First-principles data

silicon (001) (clean, 2x1 reconstruction), band of the rock of SiH3 bonded to Si (2 modes per cell) at the reacting site after the step Si2H6(g) → Si2H5* + H* (at neighbouring atoms of two dimers in one row (bare Si and bare Ge)), simulation cell of 2.4 nm² by PBEsol (remark: the product may have lower forms) → intensity-weighted band centre (harmonic) 460 cm⁻¹
α-quartz silicon dioxide [No. 154], carbon-for-silicon substitution (CSi), charge +1, C1 symmetry, local vibrational mode: the highest of 2 by PBEsol at r2SCAN's lattice (remark: its lab check passed, but had no case like this) → harmonic wavenumber 1512 cm⁻¹
β-silicon nitride, aluminum-for-silicon substitution next to antisite silicon on the nitrogen sublattice (AlSi–SiN), charge +4, Cs symmetry, local vibrational mode: the highest of 3, mostly of atoms other than the defect's Al, in a phonon gap by HSE06 at r2SCAN's lattice (remark: its lab check passed, but had no case like this) → harmonic wavenumber 813 cm⁻¹
monoclinic hafnium dioxide [No. 14], nitrogen-for-oxygen substitution next to interstitial hydrogen (N_O–Hᵢ), charge 0, at a 3-fold site of O, C1 symmetry, local vibrational mode: the 2nd highest of 2, a bend or wag of H across its bond to N by RPBE at r2SCAN's lattice → harmonic wavenumber 875 cm⁻¹
Al₂O₃ (amorphous, surface OH: 7.2 nm⁻²), band of the Al-O stretch of OH bonded to Al (mixed with the bend of OH bonded to Al; motion of the slab's own bonds; the 2nd highest in wavenumber of 3 such; one mode per cell), simulation cell of 1.1 nm² by PBEsol (remark: such values missed their lab check in r2SCAN+rVV10; one small patch, and a learned potential made the glass) → harmonic wavenumber 771 cm⁻¹
4H-silicon carbide, interstitial hydrogen next to interstitial oxygen (Hᵢ–Oᵢ), 4H polytype, charge -1, Cs symmetry, local vibrational mode: the 3rd highest of 4 by RPBE at r2SCAN's lattice (remark: the structure may be metastable in r2SCAN) → harmonic wavenumber 1305 cm⁻¹